Calculated properties

Compound & Symmetry & System & Functional & Remark & Result \\
\hline
H$_2$O* + I* → HI* + OH* on the Si-terminated HfSi(210) surface (b < c < a) & - & - & optB88-vdW//rev-vdW-DF2 & not checked against measurements & reaction energy E$_{rxn}$, non-interacting separate adsorbates 0.75 eV \\
zinc-blende GaAs & F-43m & Hf on Ga's site, charge 0, spin 1/2, about D2 symmetry, nucleus: Ga with 4 As at 2.44 to 2.46 Å, 4.07 Å from the atom with the most spin, mean of 4 alike & DD-PBE0 on HSE06 geometries & the isotropic part lacks core polarization & Fermi contact term for ⁶⁹Ga 228 MHz; axial hyperfine coupling constant b of ⁶⁹Ga (with A∥ = a + 2b) 3.62 MHz \\
amorphous In-Zn mixed oxide with a molar In-to-Zn ratio of 1:1 & - & O atom (bonded to 3 In; 2.80 Å from the defect) at interstitial H (charge -1; as H on metal; nearest metals Zn at 1.7 Å, In at 1.9 Å, Zn at 2.9 Å, Zn at 3.3 Å and Zn at 3.4 Å) & HSE06 on r²SCAN geometries & such values missed their lab check; a learned potential made the glass; usually not the lowest form at this charge; includes a lasting rearrangement of the glass & ¹⁷O C_Q 5.81 MHz \\
amorphous In-Ga-Zn oxide (In:Ga:Zn = 3:1:1) & - & Zn atom (bonded to 4 O; 2.38 Å from the defect) at an O vacancy holding two H (charge +2; as one H on metal and a hydroxyl; the missing O was bonded to 3 In and 1 Zn; nearest metals In at 2.1 Å, In at 2.2 Å, Zn at 2.7 Å, In at 2.7 Å and Zn at 2.9 Å) & LAK on r²SCAN geometries & such values missed their lab check; a learned potential made the glass & C_Q(⁶⁷Zn) 21.4 MHz \\
Ge(100)-(2×1), with one H on each dimer atom & - & etch step (*Ge)Ge(OH)3 + H2O(g) → *GeH + Ge(OH)4(g) (H2O breaking the last Ge-Ge back bond; once the site has reacted with 2 H2O), 1.28 nm² cell & HSE06-D3(BJ)//r²SCAN+rVV10 & not checked against measurements; may include the relief of strain in an etched pit & relative energy of the separated products (separated reactants = 0) 0.39 eV; ΔE$_{rxn}$ from isolated reactants to adsorbed products (before desorption) -0.19 eV; energy required to desorb the volatile reaction product 0.58 eV \\
OH/H$_2$O-terminated GaN(0001) (3:1, one ligand on every top Ga) after OH-to-Cl exchange at 8.6 sites/nm² & - & 1.05 nm² surface cell & r²SCAN+rVV10 & a rebuilt layer, which a real surface needn't reach; the polar slab has an unscreened field; the starting surface has a lower form & broken back-bond count per simulation cell 6 \\
zinc-blende InP & F-43m & Cd on In's site next to Si on In's site, in its lowest form at each charge & r2SCAN meta-GGA & - & algebraically smallest eigenvalue of P$_{ij}$, the elastic dipole tensor, in the 0 charge state (positive if the crystal expands) -7.9 eV; P$_2$ (q = 0), elastic dipole tensor eigenvalue with P$_1$ ≤ P$_2$ ≤ P$_3$ (positive for expansion) -7.6 eV; P$_1$ in the 0 charge state (elastic dipole principal values ordered P$_1$ ≥ P$_2$ ≥ P$_3$, positive for dilatation of the crystal) -7.2 eV \\
hydroxylated monoclinic HfO2(-111), with 2.3 terminal OH and 2.3 bridging OH per nm² & - & C atom (in C2H6Al; bonded to 3 H and Al) of the adsorbed product of the step O-H* + AlMe3 → O-AlMe2* + CH4, coverage 0.76 per nm² & r²SCAN ΔSCF on r²SCAN+rVV10 geometries & its lab check passed, but had no case like this; the product may have lower forms & C 1s binding energy (referenced to the vacuum level of the adsorbate-free surface, calibrated to one measured line) 288.36 eV \\